Computed values

HSE06 hybrid DFT gives burnt lime (F-43m, no. 216) a theoretical band gap of 4.7 eV. In the lab, CaO (Fm-3m) shows a band gap of 6.9 eV (direct, optical).
HSEsol predicts that Ag₂HgSnTeS₃ (Cm, no. 8) has a theoretical band gap of 0.6 eV.
HSE06 hybrid DFT predicts that Ga2SnTe (P-4m2) has a theoretical band gap of 0.4 eV.
r2SCAN meta-GGA predicts that Ce3Pt8Au (R3m) has a theoretical band gap of 0.0 eV.
r2SCAN meta-GGA predicts that Ba₁₁Mg₈Bi₁₄ (C2/m, no. 12) (remark: without spin-orbit coupling) has a theoretical band gap of 0.0 eV.
HSE06 hybrid DFT predicts that Zn₅OS₄ (I-4m2, no. 119) has a theoretical band gap of 2.8 eV.
HSE06 hybrid DFT gives MgCdPo2 (R3m) a theoretical band gap of 0.9 eV.
r2SCAN meta-GGA gives Ti₃Tc (Immm, no. 71) a theoretical band gap of 0.0 eV.